Computed values

low-density non-crystalline InGaZnO$_{4}$ (mass density 5.53 g/cm³), Zn atom (bonded to 4 O; 2.82 Å from the defect) at interstitial H (charge +1; as a hydroxyl; nearest metals In at 2.6 Å, In at 2.7 Å, Zn at 2.8 Å, Zn at 3.0 Å and In at 3.1 Å)
functional: r²SCAN
remark: not checked against measurements; a learned potential made the glass; without the cell's charged background, about 0.2 eV higher per unit of positive charge; with the core hole its sign may differ
initial-state ΔBE(Zn 1s) vs. the Zn mean in the defect-free film: -0.08 eV
change in the atom's initial-state Zn 1s binding energy on introducing the defect: 0.05 eV

CH$_{3}$N(CH$_{2}$)CH$_{2}$CH(CH$_{3}$)O adsorbate on Ni-terminated δ-Ni$_{2}$Si(100) (lattice axes b < a < c)
functional: optB88-vdW//rev-vdW-DF2
remark: the same calculation in rev-vdW-DF2 missed its lab check
formation energy relative to CH$_{4}$(g), NH$_{3}$(g), H$_{2}$O(g) and H$_{2}$(g): 3.18 eV

gas-phase ion-pair formation e⁻ + SiCl3(acac) → SiCl3⁺ + acac⁻ + e⁻, acac: acetylacetonato
functional: PBE0-D3(BJ)//ωB97X-D3(BJ)
remark: not checked against measurements
thermochemical threshold at 0 K: 9.25 eV

0.25 ML O(hcp)/Ru(0001)-(2×2), surface Ru atom (bonded to H and 9 Ru, and to S of the adsorbate; 1.2 Å below the adsorbate-free surface's top heavy atom) beside the adsorbed product of the step H2S → SH* + H* (H2S dissociates at a bond to H), θ = 0.99 nm⁻²
functional: r²SCAN+rVV10
remark: the product may have lower forms
length of the Ru–H bond: 2.04 Å
shortest Ru-Ru bond distance: 2.54 Å
largest bond length d(Ru–Ru): 2.79 Å
interatomic distance of the Ru-S bond (substrate to adsorbate): 2.59 Å

gaseous W(C11H11)(allyl)(CO)2 (C11H11 has SMILES Cc1ccc(C)[c-]2cccc12), from the crystal with space group P21/c, 4 formula units per primitive cell, hypothetical packing copied from the Mo analogue
functional: rev-vdW-DF2
dipole moment μ: 5.66 D
mean W-C bond length: 2.265 Å

EtSH adsorbed on bare α-Al2O3(0001), molecularly adsorbed at 0.73 per nm²
functional: RPBE-D3//r²SCAN+rVV10
remark: not checked against measurements
electronic adsorption energy ΔE$_{ads}$, exothermic negative: -1.34 eV

a-SiO$_{2}$ with a surface OH coverage of 4.1 per nm², Mo(CO)6 adsorbed on a full inhibitor layer of 2,2,6,6-tetramethyl-3,5-heptanedione (enol) (bound by Hthd + OH* → C11H19O2* + H2O; 1.4 per nm²), 1.45 nm² of surface per supercell
functional: r²SCAN+rVV10
remark: not checked against measurements; one patch of a glass that a learned potential made; the reference layer relaxed to a lower form; the slab has a lower form
molecular ΔE$_{ads}$ (negative for binding): -0.54 eV

trigonal Ni$_{2}$Al$_{3}$ intermetallic (space group P$\bar{3}$m1), (11$\bar{2}$1) surface plane, outer planes as cut: Al/Al/Ni/Al at depths of 0.0/0.6/0.9/1.2 Å, axes: 4.0 × 4.0 × 4.9 Å
functional: r²SCAN+rVV10//rev-vdW-DF2
remark: not checked against measurements
surface energy (at mid-range chemical potentials): 2.06 J/m^2

neutral N atom interacting with a neutral Nb atom in vacuum, lowest state found, referenced to the free atoms
functional: scalar-relativistic LDA
remark: not checked against measurements
interaction energy at a separation of 0.15 Å: 9471.7 eV
interaction energy at a separation of 0.2 Å: 5556.3 eV
interaction energy at a separation of 0.25 Å: 3554.1 eV
interaction energy at a separation of 0.3 Å: 2341.0 eV
interaction energy at a separation of 0.35 Å: 1591.7 eV
interaction energy at a separation of 0.4 Å: 1117.5 eV

wurtzite ZnO with Mg on 33.3% of the cation sites, (0001) film at -2% biaxial strain, one quasi-random Zn32Mg16O48 cell
functional: r²SCAN+rVV10
volume per cation: 22.97 Å³
lattice constant ratio (c/a): 1.659
average internal cell parameter u, in units of c: 0.3727
(σ$_{xx}$ + σ$_{yy}$)/2 with z along the plane normal, tensile positive: -4.5 GPa

Ta (space group Im-3m), free-standing 0.7 nm thick (110) film, 3 atomic layers, with 6.5 O atoms/nm² adsorbed in an ordered layer on the top face
functional: RPBE on rescaled r²SCAN geometries
density of states at the Fermi energy per conductor atom: 1.26 states/(eV atom)

isolated Co adatom on single-layer MoTe$_{2}$
functional: GGA-PBEsol
remark: the same calculation in r2SCAN+rVV10 missed its lab check on metal adatoms; the adatom is metastable, as it's lower once it enters or rearranges the surface
energy of adsorption from the free atom (negative for stable adsorption): -2.959 eV

TiBr$_{4}$/RuAl(110), clean surface, coverage 1.00 per nm², reacted: split into TiBr3 (on Al and Ru) and Br (on Ru), 1 Br-Ti bond opened
functional: vdW-DF2
remark: the same calculation in r2SCAN+rVV10 missed its lab check; other products may be lower
reactive adsorption energy relative to the gas-phase molecule (negative = exothermic): -2.16 eV

gaseous Ta(NH2NH)I4
functional: ωB97X-D3(BJ)
dipole moment μ: 5.57 D

(000$\bar{1}$)-oriented 4H-SiC with an otherwise H-saturated surface, reaction SiH3* + H* → SiH2* + H2(g) (elimination from an adsorbed fragment; the group's H leaves with the other site's H) at two neighbouring top atoms (C-SiH3 and C-H), simulation box cross-sectional area: 0.98 nm2
functional: rev-vdW-DF2//r²SCAN+rVV10
remark: not checked against measurements
ΔE$_{rxn}$ (to separated products): 1.84 eV
reaction energy (to the adsorbed products, before desorption): 1.77 eV
volatile by-product desorption energy: 0.07 eV

process e⁻ + CF$_{3}$NF$_{2}$ → CF$_{3}$ + NF$_{2}$⁻ (dissociative attachment, gas phase), parent molecule: pentafluoromethylamine
functional: B2GP-PLYP-D3(BJ)//ωB97X-D3(BJ)
remark: not checked against measurements
thermochemical threshold at 0 K: 1.50 eV